| Compound | Method | Result |
|---|---|---|
| Ru on top of AlGaAs2(110) | r²SCAN | specific interfacial energy 1.34 J/m² |
| Ho on SiGe(001) | r²SCAN | specific interfacial energy -2.57 J/m² |
| Ru on InP(110) | r²SCAN | specific interfacial energy 0.801 J/m² |
| Na on top of Ga2AsSb(110) | r²SCAN | specific interfacial energy -0.643 J/m² |
| NbSi2 on top of CdSe(10-10) | r²SCAN | specific interfacial energy 1.46 J/m² |
| Cu on top of ZnTe(110) | r²SCAN | specific interfacial energy 1.07 J/m² |
| WC on top of CdSe(000-1) | r²SCAN | specific interfacial energy 2.03 J/m² |
| Hf on top of CdS(0001) | r²SCAN | specific interfacial energy -1.17 J/m² |
| lead–tungsten interface | r²SCAN | γ_int 1.84 J/m²; separation work per unit interface area 2.01 J/m² |
| RuO2 on ZnS(001) | r²SCAN | specific interfacial energy 0.0944 J/m² |
| TaB2 on top of CdSe(10-10) | r²SCAN | specific interfacial energy 0.724 J/m² |
| Y3Ge5 on top of Si(111) | r²SCAN | specific interfacial energy -0.247 J/m² |
| C49-TiSi2 on top of BeTe(001) | r²SCAN | specific interfacial energy 0.531 J/m² |
| GdSi on top of ZnS(001) | r²SCAN | specific interfacial energy -0.970 J/m² |
| Au on top of InP(110) | r²SCAN | specific interfacial energy 0.507 J/m² |
| Lu on top of InGaAs2(001) | r²SCAN | specific interfacial energy -3.78 J/m² |
| Re on top of Ge(110) | r²SCAN | specific interfacial energy 1.61 J/m² |
| nickel–lead interface | r²SCAN | γ_int 0.625 J/m²; separation work per unit interface area 1.81 J/m² |
| Gd on top of ZnSe(001) | r²SCAN | specific interfacial energy -3.16 J/m² |
| ErAs on Ge(111) | r²SCAN | specific interfacial energy 0.280 J/m² |
| W on top of BeTe(001) | r²SCAN | specific interfacial energy 2.37 J/m² |
| Ga on BeTe(110) | r²SCAN | specific interfacial energy 0.553 J/m² |
| Os on top of ZnS(001) | r²SCAN | specific interfacial energy 2.40 J/m² |
| Cu on top of GaP(110) | r²SCAN | specific interfacial energy 1.10 J/m² |
| Li on top of Si(111) | r²SCAN | specific interfacial energy -0.518 J/m² |
| Cd on top of InP(110) | r²SCAN | specific interfacial energy 0.518 J/m² |
| NiSi2 on top of ZnS(001) | r²SCAN | specific interfacial energy 0.519 J/m² |
| Lu on top of ZnS(110) | r²SCAN | specific interfacial energy -2.60 J/m² |
| Hf on BAs(001) | r²SCAN | specific interfacial energy -0.394 J/m² |
| ZrGe2 on ZnS(001) | r²SCAN | specific interfacial energy -0.174 J/m² |
| PtSi on top of AlSb(001) | r²SCAN | specific interfacial energy 0.278 J/m² |
| Nb on top of InP(001) | r²SCAN | specific interfacial energy -0.581 J/m² |